Formula & Space group & Functional & Remark & ΔE$_{f}$ [eV/atom] \\
\hline
Ca$_{2}$CdO$_{3}$ & Immm & MACE-MPA-0 (machine-learned potential) & - & -2.5 \\
ordered Cs$_{0.5}$K$_{0.5}$SnAs & P3m1 & DFT (r2SCAN) & - & -0.5 \\
Be$_{8}$HfTa$_{3}$ & Fmmm & DFT (r2SCAN) & - & -0.2 \\
W$_{4}$SiC & P4/mcc & r2SCAN-L & doubtful: it includes the strain energy of another functional's geometry & 0.2 \\